crystal & case & theory & remark & result \\
\hline
polar Pca2₁ phase of ZrO2 with 6.25 cat.% Ga and compensating vacancies on 1.56% of O sites & (001) film, biaxial strain ε = -2%, one Zr30Ga2O63 quasirandom cell, lowest-lying unconstrained +P to −P path found, 32 f.u. & r2SCAN & not checked against measurements; its saddle is one of uniform reversal & activation barrier for ferroelectric switching 28.4 meV per formula unit \\
polar Pca2₁ phase of Hf0.5Zr0.5O2 with 3.12 cat.% Sr and compensating vacancies on 1.56% of O sites & Zr16Hf15SrO63 SQS (one configuration), (001) film strained biaxially by +1%, collective polarization reversal, o-t-o path & PBEsol & not checked against measurements & activation barrier for ferroelectric switching 54.1 meV per formula unit; relative energy of the reversed state (initial state = 0, dopants not redistributed) 22.9 meV per formula unit; spontaneous polarisation along c, taken as half the switched charge 46.1 μC cm⁻² \\
polar Pca2₁ Hf0.5Zr0.5O2 with cation-site fractions of 3.12% Mg and 3.12% W & no applied stress, one quasirandom Hf15Zr15MgWO64 supercell, lowest-energy route found for polarity inversion of 32 f.u., path unconstrained & PBEsol & not checked against measurements & activation barrier for ferroelectric switching 39.7 meV per formula unit \\
zirconium-doped wurtzite AlN (6.25% of the cation sites) with 2.08% compensating cation vacancies & (0001) film, biaxial strain ε = +3%, one Al44Zr3N48 quasirandom cell, lowest-lying unconstrained +P to −P path found, 48 f.u. & r2SCAN & not checked against measurements & activation barrier for ferroelectric switching 58.7 meV per formula unit \\
polar Pca2₁ Hf0.5Zr0.5O2 with cation-site fractions of 3.12% Al and 3.12% P & fully relaxed, one Hf15Zr15AlPO64 SQS, uniform shift-across (SA) switching path through Pbcm, O passing through the cation planes & r2SCAN & not checked against measurements & activation barrier for ferroelectric switching 171.2 meV per formula unit; relative energy of the reversed state (initial state = 0, dopants not redistributed) -14.3 meV per formula unit; spontaneous polarisation along c, taken as half the switched charge 78.2 μC cm⁻² \\
silicon-doped wurtzite Al0.75Sc0.25N (6.25% of the cation sites) with 2.08% compensating cation vacancies & (0001) film, biaxial strain ε = -3%, one Al32Sc12Si3N48 quasirandom cell, lowest-lying unconstrained +P to −P path found, 48 f.u. & r²SCAN+rVV10 & not checked against measurements & activation barrier for ferroelectric switching 66.8 meV per formula unit \\
polar Pca2₁ Hf0.5Zr0.5O2 with anion-site C at 3.12% and charge-compensating O vacancies at 3.12% of the O sites & stress-free boundary conditions, one quasirandom Hf16Zr16C2O60 simulation cell, whole-cell polarization switching that swaps polar and spacer layers & LDA & not checked against measurements & activation barrier for ferroelectric switching 53.2 meV per formula unit; relative energy of the reversed state (initial state = 0, dopants not redistributed) 43.5 meV per formula unit; spontaneous polarisation along c, taken as half the switched charge 49.3 μC cm⁻² \\
calcium- and titanium-codoped wurtzite AlN, with 8.33% and 8.33% of cation sites occupied, respectively & film orientation (0001), biaxial strain -2%, one Al40Ca4Ti4N48 SQS, switching path: uniform, via layered hexagonal & PBEsol & not checked against measurements & activation barrier for ferroelectric switching 477.6 meV per formula unit; relative energy of the reversed state (initial state = 0, dopants not redistributed) 12.9 meV per formula unit; spontaneous polarisation along c, taken as half the switched charge 136.0 μC cm⁻² \\
polar Pca2₁ phase of Hf0.5Zr0.5O2 with 12.5 cat.% Cr and compensating vacancies on 3.12% of O sites & stress-free boundary conditions, one quasirandom Hf14Zr14Cr4O62 simulation cell, whole-cell polarization switching that swaps polar and spacer layers & HSE06 on r²SCAN+rVV10 geometries & not checked against measurements & activation barrier for ferroelectric switching 24.8 meV per formula unit \\
polar orthorhombic (Pca21) ZrO2 with La on 6.25% of the cation sites and compensating vacancies on 1.56% of the O sites & (001) film at -2% biaxial strain, one quasi-random Zr30La2O63 cell, lowest unconstrained path found for polarization reversal in 32 formula units & r²SCAN+rVV10 & not checked against measurements & activation barrier for ferroelectric switching 25.6 meV per formula unit \\
polar orthorhombic (Pca21) Hf0.5Zr0.5O2 with Ce on 12.5% of the cation sites & (111) film at +2% biaxial strain, one quasi-random Hf14Zr14Ce4O64 cell, uniform polarization reversal through the tetragonal structure & r2SCAN & not checked against measurements & activation barrier for ferroelectric switching 29.4 meV per formula unit; relative energy of the reversed state (initial state = 0, dopants not redistributed) -4.8 meV per formula unit; spontaneous polarisation along c, taken as half the switched charge 40.1 μC cm⁻² \\
polar Pca2₁ ZrO2 with cation-site fractions of 12.5% Sc and 6.25% Mo & stress-free boundary conditions, one quasirandom Zr26Sc4Mo2O64 simulation cell, whole-cell polarization switching that swaps polar and spacer layers & r²SCAN+rVV10 & not checked against measurements; the band's highest image may be no saddle; another path to the same state is lower & activation barrier for ferroelectric switching 69.2 meV per formula unit \\
yttrium-doped wurtzite AlN (25% of cation sites) with dopants only in alternate basal planes & mechanically free, Al36Y12N48 cell, lowest of the unconstrained pathways found for reversing the polarization of 48 formula units & LDA & not checked against measurements & activation barrier for ferroelectric switching 63.3 meV per formula unit \\
polar orthorhombic (Pca21) HfO2 with Sc on 6.25% of the cation sites and H on 3.12% of the anion sites & stress-free, one quasi-random Hf30Sc2O62H2 cell, lowest unconstrained path found for polarization reversal in 32 formula units & r²SCAN+rVV10 & not checked against measurements & activation barrier for ferroelectric switching 49.5 meV per formula unit \\
calcium- and zirconium-codoped wurtzite AlN, with 16.7% and 16.7% of cation sites occupied, respectively & film orientation (0001), biaxial strain +1%, one Al32Ca8Zr8N48 SQS, switching path: uniform, via layered hexagonal & PBEsol & not checked against measurements & activation barrier for ferroelectric switching 209.9 meV per formula unit; relative energy of the reversed state (initial state = 0, dopants not redistributed) -16.0 meV per formula unit; spontaneous polarisation along c, taken as half the switched charge 103.8 μC cm⁻² \\
wurtzite ZnO with Mn on 16.7% of the cation sites & stress-free, one quasi-random Zn40Mn8O48 cell, uniform polarization reversal through the layered hexagonal structure & PBEsol & not checked against measurements; a structure has almost no gap, so the k-mesh may be too coarse; an electronic state is unsure; sensitive to the k-mesh or electronic state & activation barrier for ferroelectric switching 105.2 meV per formula unit; relative energy of the reversed state (initial state = 0, dopants not redistributed) -0.2 meV per formula unit \\